We ran r2SCAN-D4//ωB97X-D3(BJ) on the product complex of the gas-phase protolysis Rh(C2H4)2Cp + CH3CH2OH → Rh(CH3CH2O)(C2H4)2 + CpH (multiplicity = 1) (remark: not checked against measurements) and found that its enthalpy at 298 K relative to the separated reactants is 79.4 kJ/mol. We ran r2SCAN-D4//ωB97X-D3(BJ) on the pre-reaction complex of the gas-phase protolysis Ti(CH3)Cl3 + CH3OH → Ti(CH3O)Cl3 + CH4 (multiplicity = 1) (remark: not checked against measurements) and found that its enthalpy at 298 K relative to the separated reactants is -43.1 kJ/mol. When the pre-reaction complex of the gas-phase ligand exchange TaH3Br2 + BH3 → TaH4Br + BH2Br (multiplicity = 1) is calculated with r2SCAN-D4//ωB97X-D3(BJ) (remark: not checked against measurements), the enthalpy at 298 K relative to the separated reactants is -219.1 kJ/mol. We ran PW6B95-D3(BJ)//ωB97X-D3(BJ) on the pre-reaction complex of the gas-phase ligand exchange RuHF4 + BH3 → RuH2F3 + BH2F (total spin 3/2) (remark: not checked against measurements) and found that its enthalpy at 298 K relative to the separated reactants is -49.5 kJ/mol.